Calculated properties

r2SCAN+rVV10 predicts that monoclinic ZrSeS2 (P21/m, no. 11) has a magnetic moment of 0.00 μB per atom.

r²SCAN predicts that Zn2GaAl3 (P-3m1) has a magnetic moment of 0.00 μB per atom.

r2SCAN+rVV10 predicts that cubic Ag3VTe4 (P-43m, no. 215) has a magnetic moment of 0.00 μB per atom.

r²SCAN predicts that monoclinic TaV5C4 (C2/m, no. 12) has a magnetic moment of 0.00 μB per atom.

r2SCANh predicts that anatase titanium dioxide has a magnetic moment of 0.00 μB per atom.

r²SCAN gives tetragonal Na2BaCd4 (I4/mmm, no. 139) a magnetic moment of 0.00 μB per atom.

SCAN predicts that orthorhombic Be4GeSi (Cmmm, no. 65) has a magnetic moment of 0.00 μB per atom.

r²SCAN gives TaW2 (P-3m1) a magnetic moment of 0.00 μB per atom.

r2SCAN+rVV10 gives rhombohedral Bi12PtIr15Sb5S15 (R3, no. 146) a magnetic moment of 0.00 μB per atom.

r²SCAN gives AcSeS (Pnma) a magnetic moment of 0.00 μB per atom.

r²SCAN predicts that orthorhombic Ag2Au4Bi (Cmcm, no. 63) has a magnetic moment of 0.00 μB per atom.

r2SCAN+rVV10 predicts that rhombohedral MgCdTe2 (R3m, no. 160) has a magnetic moment of 0.00 μB per atom.

r²SCAN gives rhombohedral Ag8SF6 (R-3, no. 148) a magnetic moment of 0.00 μB per atom.

r²SCAN predicts that PoO2 (Pa-3) has a magnetic moment of 0.00 μB per atom.

r2SCAN+rVV10 gives tetragonal BaMgSnBi (I4/mmm, no. 139) a magnetic moment of 0.00 μB per atom.

r²SCAN gives ScZr2TaO8 (P-1) a magnetic moment of 0.00 μB per atom.